- KCu2NbSe4 (Ama2), Mg on Cu's site, site 4a at 0 0 0.26: HSE06 (+1/0) defect level above the top of the valence band 1.50 eV, (+1/0) defect level below the bottom of the conduction band 0.72 eV
- 4H-SiC (P63mc), Ga on C's site, site 2b at 1/3 2/3 0.44: HSE06 (+2/+1) defect level above the top of the valence band 0.60 eV, (+2/+1) defect level below the bottom of the conduction band 2.54 eV, (+1/0) defect level above the top of the valence band 1.21 eV, (+1/0) defect level below the bottom of the conduction band 1.93 eV, (0/−1) defect level above the top of the valence band 1.67 eV, (0/−1) defect level below the bottom of the conduction band 1.47 eV [experiment: SiC (4H, P63mc): defect level above the valence band 0.3 eV (for Ga, acceptor)]